Computed values

(110)-oriented RuO2 with a clean surface, etch step *Ru + *OH + HCl(g) → *Ru-Cl + H2O(g) (HCl turning OH into H2O; once the site has reacted with 1 HCl), 1.18 nm^2 surface supercell; r2SCAN+rVV10 (remark: not checked against measurements; no saddle was found; r2SCAN+rVV10's magnetism here may be an artefact); E_TS − E_IS: 0.00 eV
prereaction complex for gas-phase formation of Hf(NH2)2Cl2 and HCl from Hf(NH2)Cl3 and NH3 by protonolysis, total electron spin 0; ωB97X-D3(BJ); d(H–Cl) for the bond formed by the reaction: 3.09 angstrom; H-Cl Mayer bond order (bond formed by the reaction): 0.00
amorphous indium gallium zinc oxide with an atomic ratio of In:Ga:Zn = 3:1:2, O atom (bonded to 1 In, 1 Ga and 1 Zn; to 2 In, 1 Ga and 1 Zn without the defect; 3.42 Å from the defect) at an O vacancy with one H 2.1 Å away (charge -1; as H on metal; the missing O was bonded to 3 In; the metals nearest to the vacant site are In at 1.8 Å, In at 2.1 Å, In at 2.5 Å, In at 3.7 Å and In at 3.7 Å); LAK on r2SCAN geometries (remark: such values missed their lab check; a learned potential made the glass; the structure isn't a minimum in HSE06; it may ionize in a larger cell; metals trap two of the electrons, and in HSE06 such forms are almost never as stable as charge +1; the sign means little, as η is near 1); nuclear quadrupole coupling constant C_Q of ¹⁷O: -4.14 MHz
hydroxylated rutile SnO2 (110) surface with terminal and bridging OH densities of 4.7 and 4.7 nm⁻² respectively, reaction O-H* + O-Sn(OH)3* → (O)2Sn(OH)2* + H2O (condensation; following O-H* + SnCl4 → O-SnCl3* + HCl and then O-SnCl3* + H2O → O-SnCl2(OH)* + HCl and then O-SnCl2(OH)* + H2O → O-SnCl(OH)2* + HCl and then O-SnCl(OH)2* + H2O → O-Sn(OH)3* + HCl; the grafted Sn is bonded to one O and one OH of the surface), periodic surface cell, 1.29 nm²; rev-vdW-DF2//r2SCAN+rVV10 (remark: not checked against measurements; sensitive to the slab's thickness); E_act: 0.00 eV; energetic span δE, max(E_j − E_i) with state j after state i, desorption included: 1.06 eV
SiCl2 adsorbed on a silicon-terminated Mo3Si(110) slab precovered with 14.8 nitrogen atoms per nm², cell cross-section 1.35 nm^2; rev-vdW-DF2 (remark: the surface itself rearranges; the layer has a lower arrangement that the search missed; may include a further rebuilding of the surface); net atoms-in-molecules (AIM) charge of the adsorbate: -0.08 e; adsorption-induced work function shift Δφ: -0.10 eV; ω_max of the adsorbate (harmonic): 523 cm-1
diffusion of P along the Σ3 (112) symmetric tilt grain boundary with a [1-10] tilt axis in bcc Mo; GGA-PBEsol (remark: the same calculation in r2SCAN missed its lab check); migration energy of the P–vacancy pair on Mo sites along [1-10]: 1.40 eV; migration energy of the P–vacancy pair on Mo sites along [11-1]: 1.38 eV; P interstitial/interstitialcy migration energy, [1-10] direction: 1.25 eV; P interstitial/interstitialcy migration energy, [11-1] direction: 1.54 eV
Si, As–Cl defect pair (As_Si–Cl_i), total magnetization (μB): 1 for q = +1, 0 for q = 0, metastable minimum for q = +1; HISS (remark: it has rearranged away from the named sites; one charge is never the lowest (negative U)); mass-weighted displacement ΔQ between charge states +1 and 0: 3.06 amu^½ Å; ΔR_max between charge states +1 and 0: 0.30 angstrom
Ru(0001), with a quarter layer of O in hcp hollows (2×2), surface Ru atom (bonded to 9 Ru, and to Cl of the adsorbate; 1.2 Å below the adsorbate-free surface's top heavy atom) beside intact adsorbed GaCl3, coverage 0.99 per nm²; RPBE ΔSCF on r2SCAN+rVV10 geometries (remark: its lab check passed, but had no case like this; at best metastable, as a reacted form is lower); Ru 3d5/2 binding energy (referenced to the Fermi level, calibrated to one measured line): 279.69 eV; Ru 3d5/2 binding energy shift relative to the substrate peak: -0.31 eV
missing O atom near the SiO2-on-4H-SiC interface on the polar faces (model 3), 3.2 Å into the amorphous SiO2 from interface 1, the Si face, (0001), of 4H-SiC against SiO2, at a site bonded to 2 Si, Fermi level at the VBM of 4H-SiC, against O2 molecules; r²SCAN (remark: one site in one model; not checked against measurements); defect formation energy E_f for q = +2: 6.78 eV; defect formation energy E_f for q = +1: 6.91 eV; defect formation energy E_f for q = 0: 5.78 eV; defect formation energy E_f for q = -1: 10.94 eV; defect formation energy E_f for q = -2: 14.13 eV
cubic InAl3As4 (P-43m), Co on the Al site, atomically ordered alloy; DD-RSH-CAM (remark: may be too deep; this method missed its lab check on levels); zero-phonon energy for electron capture at a centre of charge 0: 2.01 eV; Franck-Condon shift d_FC for capture of an electron by a center of charge 0: 0.13 eV; average phonon energy for electron capture in charge state 0: 27 meV; lower limit of the Huang-Rhys parameter for electron capture at q = 0: 4.7; classical activation energy for non-radiative electron capture by a centre of charge 0: 6.89 eV; emission peak energy for radiative electron capture in charge state 0: 1.88 eV
rutile TiO2, Co on the Ti site, total magnetization (μB): 1 for q = 0, 2 for q = -1, metastable minimum for q = -1; HSE (remark: the same atoms are lower as another defect; a lower electronic state was found; depends on the cell's size; such values missed their lab check); emission FWHM at 0 K for electron capture in charge state 0: 0.50 eV
amorphous oxide of Ga and Zn in the atomic ratio 2:1, Ga atom (bonded to 5 O at 1.85 to 2.01 Å), quenched sample no. 6, free of defects; r2SCAN with semicore states (remark: such values missed their lab check; a learned potential made the glass); ⁷¹Ga quadrupole coupling C_Q (eQV_zz/h): -10.2 MHz
Cl on O's site in amorphous InGaZnO4, at an O site originally bonded to Ga at 1.83 Å, In at 2.11 Å, In at 2.18 Å, In at 2.27 Å; HISS (remark: a learned potential made the glass; not checked against measurements; one site in one model; a lower form of another sort isn't counted); Fermi level, counted upwards from the conduction band minimum, at which the ion takes two electrons and parts into a neutral O vacancy and a distant ion (charge +1): -0.69 eV
wurtzite ZnO(10-10) hydroxylated to 3.0 terminal and 3.0 bridging OH plus 3.0 adsorbed H2O per nm², O atom (in ClMoO2; bonded to Mo; one of 2 alike) of reacted MoO2Cl2 (split into ClHMoO3 (with OH from the slab, with no bond to the surface) and Cl (on Zn)), areal coverage of 0.75 per square nanometer; PBEsol ΔSCF on r2SCAN+rVV10 geometries (remark: not checked against measurements; other products may be lower; less sure, as electrons probably drifted into a level that the hole pulls down); O 1s binding energy shift relative to O bonded to Mo in gas-phase MoO2Cl2: -2.37 eV
one Cl atom on suspended single-layer hexagonal BN containing a one-ring (six-atom) vacancy with 6 edge atoms each passivated by a single H, at the transition state for permeation; r2SCAN+rVV10; harmonic wavenumber ν̃ of the highest-frequency guest mode (rigid membrane): 152 cm-1; guest harmonic frequency ω (mode 2 in descending order, sheet held rigid): 145 cm-1
uncovered (110) face of tantalum, C atom (in C5MoO5; bonded to O and Mo, and to 3 Ta of the surface; one of 3 alike) of the adsorbed product of the step Mo(CO)6 → Mo(CO)5* + CO*, areal coverage of 0.81 per square nanometer; RPBE ΔSCF on r2SCAN+rVV10 geometries (remark: its lab check passed, but had no case like this; the product may have lower forms); C 1s binding energy (referenced to the Fermi level, calibrated to one measured line): 284.41 eV
rutile-type TiO2–GeO2 superlattice with (101) interfaces, 1 cation layers alternating with 3, unstressed P21/c phase, parent rutile axes, single-domain state at 0 K, strain held fixed; r2SCAN+rVV10 with PBEsol's Born charges and ε∞ (remark: this method missed its lab check; undoped rutile TiO2 comes out much too soft); Tr(ε_static)/3: 54.8; total (electronic + ionic) out-of-plane dielectric constant: 17.8; static k-value in the a direction: 65.9; static permittivity ε_b: 71.2; static k value in the c direction: 27.4
adsorbate-free GaAs(001)-β2(2×4), reaction CCl4(g) → CCl3* + Cl* (dissociative adsorption; CCl3 goes to the As atom and Cl to the Ga atom) at a threefold atom at the trench's edge and the dimer atom that it bears (bare Ga and bare As), periodic surface cell, 2.55 nm²; rev-vdW-DF2//r2SCAN+rVV10 (remark: not checked against measurements; a carrier lies partly on the slab's underside); adsorption energy prior to reaction, negative for binding: -0.46 eV; reaction energy with the separated reactants as the zero of energy, to the product: -1.98 eV
dissociation of adsorbed Hacac into adsorbed acac and H on Rh(100), Hacac: acetylacetone (enol), acac: acetylacetonate; r2SCAN+rVV10//rev-vdW-DF2 (remark: not checked against measurements); energy of reaction with all species adsorbed separately: -0.03 eV
C-type Y2O3, N–H defect pair (N_O–H_i), charge +1, spin 1/2, about C1 symmetry, nucleus: O with 4 Y at 2.25 to 2.34 Å, 3.02 Å from the atom with the most spin; PBEsol on HSE06 geometries (remark: this charge is never the stable one); ¹⁷O isotropic hyperfine coupling constant: -1.16 MHz; axial component of the ¹⁷O hyperfine tensor, (A∥ − A_iso)/2: -3.54 MHz; quadrupolar coupling constant χ of oxygen-17: -1.15 MHz; integrated spin magnetization in the atom's Voronoi volume: 0.022 electrons
trigonal Ni2Al3 (P-3m1), vacancy-mediated migration of Os, Ni-site substitutional–vacancy pair, vacancy also on the Ni site; optB86b-vdW on r2SCAN geometries (remark: not checked against measurements; activation energies built on it missed their lab check); in-plane migration barrier, (001) plane: 2.85 eV; upper limit on the migration energy for diffusion in all three dimensions: 2.92 eV; energy of the highest solute–vacancy exchange transition state above the lowest-energy solute–vacancy pair: 2.85 eV
polar orthorhombic (Pca21) HfO2 with La on 12.5% of the cation sites and compensating vacancies on 3.12% of the O sites, with the dopants clustered on neighbouring sites, stress-free, Hf28La4O62 cell, uniform polarization reversal with oxygen crossing the cation planes, through Pbcm; r2SCAN+rVV10 (remark: the polar phase is strongly distorted); average volume per cation in the transition-state structure: 34.09 Å3; theoretical E_g (at the transition state): 3.72 eV
surface reaction SiH3Cl* → SiH3* + Cl* on silicon-terminated TaSi2(10-12) precovered with 7.9 CH3/nm², cell cross-section 1.53 nm^2; RPBE//rev-vdW-DF2 (remark: the layer has a lower arrangement that the search missed; the barrier may be far too high, as the path may not begin at the reactant's lowest pose; the saddle has no imaginary mode on a rigid slab; the surface itself rearranges; further bonds break past the saddle); E_a,app (from the gas-phase reactant): 1.94 eV; change in transition-state energy from the clean surface, with both energies relative to the gas: 1.86 eV
amorphous In-Ga-Zn oxide (In:Ga:Zn = 2:1:3), In atom (with a share of the trapped electrons; neighbours O at 2.05, 2.15, 2.39 and 2.60 Å; nearest metal Zn at 2.55 Å; 3.89 Å from the defect) at an O vacancy holding one H (charge -1; as H on metal; the missing O was bonded to 3 In and 1 Zn; nearest metals In at 2.0 Å, Zn at 2.4 Å, In at 2.4 Å, In at 2.5 Å and Zn at 2.9 Å); HSE06 ΔSCF on r2SCAN geometries (remark: not checked against measurements; a learned potential made the glass; metals trap two of the electrons, and in HSE06 such forms are almost never as stable as charge +1; includes a lasting rearrangement of the glass; without the cell's charged background, about 0.2 eV higher per unit of positive charge); core-electron binding energy shift ΔCEBE of In 3d from the In mean in the defect-free film: -0.11 eV